First-principles data

| crystal | system | theory | remark | result |
|---|---|---|---|---|
| Sn at the Mo(110)/TiN(111) coincidence interface with N-terminated TiN | one solute per 0.98 nm² of interface, lattice-matched at 14:13 surface cells with a 0.8° twist, mismatch strain of 0.2% and -2.7% taken up by TiN | r2SCAN meta-GGA | not checked against measurements; an idealized interface, with no sites tried inside the TiN; the fracture surfaces are metastable | free-surface segregation energy from a substitutional site in bulk Mo (negative if bound) (solute on the Mo fracture surface) -2.85 eV |
| Cr at the Σ13 (431)[$\bar{1}$11] symmetric tilt grain boundary in bcc Mo | area per solute atom of 1.01 nm² | r2SCAN meta-GGA | not checked against measurements | free-surface segregation energy from a substitutional site in bulk Mo (negative if bound) (solute at its most stable site on either fracture surface) -0.57 eV |